Computed values

wurtzite aluminum nitride, Sn_Al, charge -1, atom: Sn with 4 N at 2.16 to 2.68 Å, part of the defect by PBEsol ΔSCF on r2SCAN geometries (remark: such values missed their lab check, which had only other elements) → Sn 3d binding energy minus that of tin substituting for aluminum in charge state +1 -2.30 eV